First-principles data

[HISS] an O vacancy with added NH near the interface of monoclinic HfO2(001) on amorphous SiO2, 0.2 Å into the monoclinic HfO2 from interface 1 (remark: one site in one model; involves a charge at which the stack's own anions bond to each other; the same calculation in HSE06 missed its lab check): E_t − E_V (+2/0, m-HfO2) = 1.55 eV